formula  space group  theory  Fermi-level DOS projected onto La 5d orbitals (per eV per La atom)  Fermi-level DOS projected onto La 4f orbitals (per eV per La atom)  Fermi-level DOS projected onto Rh 4d orbitals (per eV per Rh atom)  Fermi-level DOS projected onto Ge 4s orbitals (per eV per Ge atom)  Fermi-level DOS projected onto Ge 4p orbitals (per eV per Ge atom)  Fermi-level DOS projected onto Bi 6s orbitals (per eV per Bi atom)
La2Rh4Ge3Bi  P-4m2  r2SCAN  0.56  0.061  0.42  0.044  0.34  0.034